substitutional P at the Si dangling-bond site (three N neighbours) near the interface between Si₃N₄ and the polar faces of Al₀.₂₅Ga₀.₇₅N, 5.1 Å into amorphous Si₃N₄ from interface 2 (N face, (0001̄), of Al₀.₂₅Ga₀.₇₅N) by HSE06 (remark: one site in one model; this method missed its lab check) → Fermi contact term of the P3̄1 hyperfine interaction on the highest-spin-density atom, charge state -1 72.9 MHz